First-principles data

- film of Al3Sc(111) on Al-terminated Ti2AlC(0001) (211 MAX type): r²SCAN+rVV10 work of separation 2.30 J/m², effective work of adhesion min(W_sep, 2γ_metal) 2.30 J/m², Young's contact angle 57.8 deg, equilibrium interface separation deq 2.39 Å